Simulation summary

[LC-ωPBE-D3(BJ)/SMD//B3LYP-D4] breaking of the silicon-hydrogen bond in Si(GeH3)(OH)2-H (a molecular model of SiGe) by the F⁻ ion in water, 3 further explicit waters, etchant at 1 mol/L, an alternative to the lowest path found, associative path (remark: this method missed its lab check): Gibbs energy barrier at 25 °C (largest rise from the reactants or any minimum reached first) = 85.7 kJ/mol
[CCSD(T)//PBE0-D3(BJ)] gas-phase reaction TiCl3(NEtMe) → TiHCl3 + MeN=CHMe (remark: not checked against measurements): reaction enthalpy at 298 K = 226.8 kJ/mol
[PBEsol] wurtzite-structure GaN containing 8.33 at.% calcium and 8.33 at.% hafnium relative to total cations, (0001) film at +2% biaxial strain, one quasi-random Ga40Ca4Hf4N48 cell, single domain (remark: not checked against measurements): piezoelectric constant e33 = 1.50 C/m², piezoelectric constant e31 = -0.30 C/m², piezoelectric constant e15 = -0.19 C/m², piezoelectric constant e31,f of a clamped film = -0.87 C/m²
[r2SCAN] amorphous In-Ga mixed oxide with a molar In-to-Ga ratio of 1:1, Ga atom (bonded to 5 O; 3.82 Å from the defect) at an O vacancy holding one H (charge -1; as H on metal; the missing O was bonded to 1 In and 2 Ga; nearest metals Ga at 1.9 Å, Ga at 2.1 Å, In at 2.2 Å, In at 3.5 Å and Ga at 3.7 Å) (remark: not checked against measurements; a learned potential made the glass; metals trap two of the electrons, and in HSE06 such forms are almost never as stable as charge +1; without the cell's charged background, about 0.2 eV higher per unit of positive charge; with the core hole its sign may differ): initial-state Ga 1s binding-energy shift (relative to its element's mean in the defect-free film) = -0.49 eV, initial-state Ga 1s binding-energy shift (relative to the same atom without the defect) = -0.31 eV
[HSE06-D3(BJ)//r2SCAN+rVV10] a-SiO2 slab with 4.1 surface OH per nm², reaction O-[C3H9Si]* + Ru(EtCp)2 → O-Ru(EtCp)* + [C3H9Si]EtCp (Ru(EtCp)2 = bis(ethylcyclopentadienyl)ruthenium) at a full inhibitor layer of (diethylamino)trimethylsilane (bound by SiMe3(NEt2) + H* → SiC3H9* + C4H11N; 2.8 per nm²), less one molecule per cell,, 1.45 nm² cell (remark: not checked against measurements; one patch of a glass that a learned potential made; the slab has a lower form): reaction energy (from the separated reactants to the adsorbed products) = 2.99 eV, reaction energy (from the separated reactants to the separated products) = 3.73 eV
[DD-PBE0] an O vacancy holding two H in amorphous InGaZnO4 of low density (5.53 g/cm³) (remark: a learned potential made the glass; not checked against measurements): standard deviation over sites of the lowest single-hop barrier (charge 0, H moves among the metals) = 0.46 eV, standard deviation over sites of the lowest single-hop barrier (charge 0, from two H on metals to H2) = 0.35 eV, standard deviation over sites of the lowest single-hop barrier (charge 0, from two H on metals to one H on metal and a hydroxyl) = 0.68 eV
[ωB97M-V//ωB97X-D3(BJ)] gaseous AlMe(OEt), name: ethoxo(methyl)aluminium: Al 3s share of the orbital emptied by vertical ionization = 36 %, Al 3p share of the orbital emptied by vertical ionization = 30 %, C 2p share of the orbital emptied by vertical ionization = 12 %, O 2p share of the orbital emptied by vertical ionization = 8 %, share of the orbital emptied by vertical ionization that lies outside the free atoms' occupied shells = 7 %, root-mean-square radius of the orbital emptied by vertical ionization = 1.8 Å
[HSE06 on r2SCAN geometries] amorphous indium gallium zinc oxide with an atomic ratio of In:Ga:Zn = 2:3:1, Ga atom (neighbours O at 1.80, 1.86, 1.89, 1.90 and 2.17 Å; nearest metal Zn at 2.84 Å; 2.58 Å from the defect) at interstitial H (charge 0; as H on metal; nearest metals Zn at 1.8 Å, Ga at 2.6 Å, Ga at 2.7 Å, Ga at 2.9 Å and Zn at 3.1 Å) (remark: a learned potential made the glass; this method's Ga and In couplings were 30 to 70% too small in two measured radicals; the isotropic part lacks core polarization; this form is never the stable one in HSE06): isotropic ⁶⁹Ga hyperfine coupling = -27.4 MHz, principal ⁶⁹Ga hyperfine value (smallest in size) = -26.7 MHz, principal ⁶⁹Ga hyperfine value (middle in size) = -27.6 MHz, principal ⁶⁹Ga hyperfine value (largest in size) = -27.9 MHz